1. zinc-blende gallium arsenide (F-43m, No. 216), vacancy–Si complex (Vac_{As}–Si_{Ga}), charge +1, spin 1/2, about Cs symmetry, nucleus: As with 4 Ga at 2.45 to 2.46 Å, 6.18 Å from the atom with the most spin, mean of 2 alike: DD-PBE0 on HSE06 geometries (remark: this charge is never the stable one) eQV_zz/h at the ⁷⁵As nucleus 9.92 MHz, Voronoi atomic spin population ρ 0.017 electrons